Simulation summary

According to ωB97M-V//ωB97X-D3(BJ), gaseous CF3CHFCHF (remark: not checked against measurements) has an adiabatic ionisation energy of 8.92 eV.

According to ωB97M-V//ωB97X-D3(BJ), the gas-phase dissociative ionization e⁻ + Si(NMe2)2(OMe) → Si(NMe2)2⁺ + OCH3 + 2 e⁻ (remark: not checked against measurements) has an E<sub>th</sub> (thermochemical, 0 K) of 10.29 eV.

According to LAK with a full core hole on r2SCAN geometries, an O atom (neighbours Ga at 1.85 Å (which has 4 O), In at 2.09 Å (5 O), In at 2.23 Å (5 O); 2.83 Å from the defect) at an O vacancy (charge +2; the missing O was bonded to 3 In and 1 Ga; nearest metals In at 2.2 Å, Ga at 2.2 Å, In at 2.4 Å, In at 2.9 Å and Zn at 3.5 Å) in a-InGaZnO<sub>4</sub> (1 eV smearing, energy calibration from the experimental ZnO peak position) (remark: such values missed their lab check; a learned potential made the glass) has an O K-edge onset energy (σ = 0.25 Mb) of 531.71 eV, an O K-edge absorption centroid position in the 528–548 eV window of 538.27 eV, a X-ray absorption peak energy E<sub>p</sub> (O K edge, 1st of 4 peaks) of 533.3 eV, an energy position of oxygen K-edge XANES peak 2 of 4 of 536.0 eV, an energy of the 3rd of 4 peaks in the O K-edge XAS spectrum of 539.3 eV and an O K-edge NEXAFS peak position (4th of 4) of 543.6 eV.

According to RPBE//rev-vdW-DF2, the reaction MoO(C<sub>2</sub>H<sub>5</sub>)F<sub>3</sub>* + H* → MoOF<sub>3</sub>* + C<sub>2</sub>H<sub>6</sub>* on the Mo(110) surface has an activation barrier with respect to the separately adsorbed reactants of 0.98 eV.

At the RPBE//r2SCAN+rVV10 level, the reaction GeH4(g) → GeH3* + H* (dissociative adsorption) at the two atoms of one dimer (bare Si and bare Si) on clean Si(001)-(2×1) with a subsurface Ge atom under the reaction site (cell cross-section 2.36 nm² parallel to the surface) (remark: r2SCAN+rVV10 missed its lab check on barriers) shows a transition-state energy relative to the adsorbed state of 0.34 eV, a ΔE<sub>TS</sub> with reactants at infinite separation as reference of 0.29 eV and an activation energy of the reverse reaction of 2.10 eV.

According to GGA-PBEsol, an Al vacancy defect (Vac<sub>Al</sub>) in Al<sub>3</sub>Li in No. 221 (remark: not checked against measurements; its lowest form is Li vacancy plus Li on Al's site) has a pair binding energy (positive = bound) for Li vacancy and Li on Al's site of -0.01 eV.

At the DFT-LDA level, Y-substituted wurtzite AlN (16.7% of all cation sites) with neighboring c-plane cation layers filled one by one (mechanically free, Al<sub>40</sub>Y<sub>8</sub>N<sub>48</sub> cell, lowest of the unconstrained pathways found for reversing the polarization of 48 formula units) (remark: not checked against measurements) shows a switching barrier E<sub>b</sub> of 54.4 meV per formula unit.

At the r2SCAN on r2SCAN+rVV10 geometries level, a free-standing (112) slab of tetragonal (P42/nmc) HfO<sub>2</sub> with 8 cation layers (reference cell for hkl: 3.6 × 3.6 × 5.2 Å, adsorbate loading per face: 1 HF per 36 Å²) (remark: not checked against measurements; it may have no barrier to the lower form; sensitive to the arrangement of H; only metastable) shows a magnitude of the vacuum-level step across the film of 0.00 eV.